Simulation summary

InSbSe3 in C2/m by PBEsol+D3(BJ) → DOS near EF (about ±0.2 eV) 0.198 states/eV per atom
Ga5AsSb4 in P4/mmm, tetragonal by DFT-LDA → formation energy per atom 0.13 eV atom⁻¹